DFT results

NaRh2P2 in I4/mmm (element: Rh) was studied in r2SCAN, initial state alone, where its mean initial-state Rh 3d5/2 core-level binding energy equals 307.81 eV and its maximum Rh 3d5/2 BE difference between sites (initial-state estimate) equals 0.00 eV.
Within r2SCAN, initial state alone, CsCl-type RhZn (element: Rh) is found to have a mean initial-state Rh 3d5/2 core-level binding energy of 305.93 eV and a maximum Rh 3d5/2 BE difference between sites (initial-state estimate) of 0.00 eV.
Within r2SCAN, initial state alone, the lanthanum rhodium phosphide LaRh₂P₂ in P4/nmm (element: Rh) is found to have a mean initial-state Rh 3d5/2 core-level binding energy of 307.11 eV and a maximum Rh 3d5/2 BE difference between sites (initial-state estimate) of 0.11 eV.